Calculated properties

Calculations on a delafossite AlCuO2(01-12) slab [R-3m, rhombohedral] (O-terminated, with CuAl beneath) with r2SCAN yield a specific surface energy of 1.09 J m⁻².
With r2SCAN, we obtain for a Cs2Al2O9P2(0 0 1) slab [P-1, triclinic] (O-terminated, with Cs beneath) a specific surface energy of 0.29 J m⁻².
Calculations on a PdAgF6(0 0 1) slab [P-1, triclinic] (terminated by half a layer of Ag, with 3 F beneath) with r2SCAN yield a specific surface energy of 0.55 J m⁻².
Calculations on a BiSr4SbO(1 1 0) slab [I4mm, tetragonal] (terminated by half a layer of Sr, with Sr2BiSbO beneath) with r2SCAN+rVV10 yield a specific surface energy of 0.75 J m⁻².
With r2SCAN, we obtain for the (100) surface of Y2MgSi2 [P4/mbm] (ending in half a plane of Mg over Si) a specific surface energy of 1.42 J m⁻².
Calculations on the (103) surface of BaFe2As2 [I4/mmm] (ending in Fe over As) with r2SCAN yield a specific surface energy of 0.70 J m⁻².
Calculations on a CuAg2P4O12(0 0 1) slab [C2/c, monoclinic] (terminated by Ag (out of AgPO2), with O, O, P, O, PO2 (out of AgPO2), CuO2 and AgPO2 beneath) with r2SCAN yield a specific surface energy of 0.33 J m⁻².
Calculations on a CrMg5S6(1 3 1) slab [C2/m, monoclinic] (CrMg5S6-terminated, with CrMg5S6 beneath) with r2SCAN yield a specific surface energy of 0.44 J m⁻².
With r2SCAN, we obtain for a Tl3Sm(1 1 0) slab [Pm-3m, cubic] (terminated by half a layer of Tl, with SmTl beneath) a specific surface energy of 0.72 J m⁻².
Calculations on the (001) surface of WGe2 [Pnma] (ending in Ge over Ge) with r2SCAN yield a specific surface energy of 1.88 J m⁻².
Calculations on an InZnAgSe3(0 1 0) slab [Cm, monoclinic] (InZnAgSe3-terminated, with InZnAgSe3 beneath) with r2SCAN+rVV10 yield a specific surface energy of 0.46 J m⁻².
Calculations on a Ni3Co4(0 1 1) slab [Immm, orthorhombic] (terminated by half a layer of Ni, with Ni and Co beneath) with r2SCAN yield a specific surface energy of 2.69 J m⁻².
With r2SCAN+rVV10, we obtain for a C16H12CoN6S2(1 1 0) slab [C2/c, monoclinic] (S-terminated, with H and CH2 beneath) a specific surface energy of 0.15 J m⁻².
Calculations on a FeLa3O7(0 0 1) slab [Cmcm, orthorhombic] (terminated by half a layer of LaFe, with 2 O beneath) with r2SCAN yield a specific surface energy of 0.87 J m⁻².
With r2SCAN, we obtain for a PtRhNb2(1 0 1) slab [I4/mmm, tetragonal] (terminated by half a layer of Rh, with Nb beneath) a specific surface energy of 2.72 J m⁻².
With r2SCAN, we obtain for a W2C(11-21) slab [P-31m, trigonal] (terminated by half a layer of C, with 3 W beneath) a specific surface energy of 2.49 J m⁻².